When C$_{10}$H$_{11}$F$_3$O$_2$S (P2$_1$, #4) is calculated with r²SCAN+rVV10, the effective mass of electrons along the crystallographic c axis is 1.4 mₑ, the conduction-band effective mass along b is 1.6 mₑ and the electron effective mass perpendicular to the bc plane is 41 mₑ.
We ran r²SCAN on Fe$_5$Ga$_3$ (Cmmm, #65) and found that its resistivity–mean free path product along the worst axis is 13.6 ×10⁻¹⁶ Ω m² and its transport spin polarization P$_t$ is 80 %.